[GW (G0W0@PBE)] Al2O6SrZr [R32], under an applied pressure of 16 GPa: calculated direct band gap = 5.542 eV
[DFT (PBEsol)] AlAs3GaIn [Cm]: average electron effective mass = 0.04 m0